First-principles data

When TaCu3 (space group P63/mmc) is calculated with SevenNet-0 (machine-learned potential) (remark: without LO-TO splitting), the highest zone-center phonon is 208 cm-1.
When Hf3Ti3Ru4Ir2 (space group #123) is calculated with DFT (PBEsol) (remark: without LO-TO splitting), the highest zone-center phonon is 252 cm-1.
When BeCd3TeS3 (space group #38) is calculated with DFT (PBEsol) (remark: without LO-TO splitting), the highest zone-center phonon is 516 cm-1.
When Al4NP2As (space group #6) is calculated with GFN1-xTB (tight binding) (remark: without LO-TO splitting), the highest zone-center phonon is 458 cm-1.
When Al4B3Sb3As4 (space group R3m) is calculated with PET-MAD-S 1.6 (machine-learned potential) (remark: without LO-TO splitting), the highest zone-center phonon is 611 cm-1.
We ran DFT (PBEsol) on Y2TiLi6 (space group #191) (remark: without LO-TO splitting) and found that its highest zone-center phonon is 385 cm-1.
When a sheet of WMoS3Se (+2% uniaxial strain in its plane, at right angles to a shortest lattice vector) is calculated with hybrid DFT (HSE06) (remark: without LO-TO splitting), the highest zone-center phonon is 457 cm-1.
We ran PET-OMat-S (machine-learned potential) on FeSiAl (space group #107) (remark: without LO-TO splitting) and found that its highest zone-center phonon is 480 cm-1.
We ran DFT (PBEsol) on H-type La2Si2O7 (space group #2) (ε = +1.6% along [010], all other strain components zero) (remark: without LO-TO splitting) and found that its highest zone-center phonon is 997 cm-1.
We ran DFT (PBEsol) on AgZn2AlSe4 (space group #6) (remark: without LO-TO splitting) and found that its highest zone-center phonon is 386 cm-1.
When LiLaRu2O6 (space group #123) is calculated with SevenNet-l3i5 (machine-learned potential) (remark: without LO-TO splitting), the highest zone-center phonon is 656 cm-1.
When C20H14N2S6 (space group P21/c) (at 4.5 GPa) is calculated with HSE06+D3(BJ) (remark: without LO-TO splitting), the highest zone-center phonon is 3251 cm-1.
When Au2SO3 (space group #14) is calculated with SevenNet-0 (machine-learned potential) (remark: doubtful: it relaxed to a cell whose proportions differ from the given one's by over 8%; without LO-TO splitting), the highest zone-center phonon is 888 cm-1.
We ran DFT (PBEsol) on Sc5Hf3As8 (space group #166) (remark: without LO-TO splitting) and found that its highest zone-center phonon is 268 cm-1.
When NaInAs (space group P-1) is calculated with PET-OMAD-S (machine-learned potential) (remark: without LO-TO splitting), the highest zone-center phonon is 192 cm-1.
When PdInSn4 (space group P4/mmm) is calculated with hybrid DFT (HSE06) (remark: without LO-TO splitting), the highest zone-center phonon is 141 cm-1.